Simulation summary

adsorbed COOH on W(110); rev-vdW-DF2; shortest interfacial O–W bond, adsorbate O to surface W 2.15 Å; shortest interfacial C–W bond, adsorbate C to surface W 2.11 Å; longest O–C bond in the adsorbed species 1.37 Å; internal O-H bond length of the adsorbate 0.98 Å